Calculated properties

When CaIrSi3 in #107 is calculated with DFT (r2SCAN), the ρ is 6.08 g/cm³, the decomposition energy (negative if stable) is -3 meV per atom, the cohesive energy (E_coh) is 5.30 eV/atom and the D(EF) is 0.36 per eV per atom.

We ran our DFT code (PBE-D4) on TON-type SiO2 with 1 NH bridges and found that its static dielectric constant εs is 3.68, its energy released on binding H2O is 47.8 kJ/mol and its ρ is 1.98 g/cm³.

When 850 °C-grown Si with 10^18.4/cm³ Ga doping is calculated with our DFT code (r²SCAN) (remark: an upper limit), the log10 of the compensating charge density in cm⁻³ is 12.

We ran DFT (r2SCAN) on the (110) surface of Sc3Cu4Ge4 in Immm (remark: on (110), nearest to Ge and Sc) and found that its r2SCAN activation energy for dissociation of adsorbed NH3 is 1.07 eV, its NH3 dissociation TS energy (r2SCAN) is -0.15 eV and its EFS(NH3 dissociation, adjacent fragments, r²SCAN) is -0.59 eV.

When +2.5%-strained GaSb with one Tl atom knocked off its site is calculated with DFT-PBEsol, the formation energy of the Frenkel defect is 2.84 eV and the defect-pair relaxation volume is -7.22 Å^3.

We ran DFT (r2SCAN) on LaNi2Bi2 in #129 and found that its ρ is 10.16 g/cm³, its decomposition energy (negative if stable) is 99 meV per atom, its cohesive energy (E_coh) is 3.98 eV/atom and its D(EF) is 0.42 per eV per atom.

We ran our DFT code (r²SCAN) on GaAs doped to 10^15.4 cm⁻³ with zinc and grown at 480 °C with the anion chemical potential a fraction 0.8 of the way from the anion-poor to the anion-rich limit and found that its log10 p (cm^-3) is 15.40, its acceptor level above the valence band maximum is 0.0222 eV, its decimal logarithm of the solubility in atoms per cubic centimetre is 20.12 and its dopant supersaturation is -1.23 eV.

When the (10-10) surface of BaPt in P63/mmc is calculated with DFT-PBE, the vacuum work function is 1.79 eV.

When CN|Si4|H at −0.48% strain with 25×10¹² holes per cm² is calculated with our DFT code (LDA, charged gate), the Stark shift of the band gap is -15 meV, the V_gate is -6.60 V and the gate-stack CET is 1.71 nm.

When LaTeCl in P4/nmm is calculated with hybrid DFT (HSE06), the calculated minimum vertical gap between the valence and conduction bands is 1.24 eV.

We ran r²SCAN+rVV10 on Ga2SbP in I-42d and found that its atomic volume is 23.9 Å3/atom.

We ran VASP (PBEsol with hybrid band edges) on CuI, doped with 10^15.1 cm⁻³ Li and 10^15 cm⁻³ Cd, grown at 200 °C with anion share 0.85 and found that its log10 p (cm^-3) is 18.79, its acceptor level above the valence band maximum is 0.150 eV, its decimal logarithm of the solubility in atoms per cubic centimetre is 21.17 and its dopant supersaturation is -0.396 eV.

We ran DFT-PBEsol on BaAg2 in #74 and found that its calculated band-gap energy is 0.00 eV.

We ran DFT (r2SCAN) on Ge: the Ge(001) surface with 3 O and 1 P added, structure 981a0e and found that its relative energy (starting structure = 0) is -0.70 eV.

When LaSm3Bi8O18 in Cm is calculated with DFT (r2SCAN) (remark: 4f levels left out), the calculated minimum vertical gap between the valence and conduction bands is 2.22 eV.

When LiSi5BO12 in #3 is calculated with DFT (r2SCAN), the atomic volume is 15.8 Å3/atom.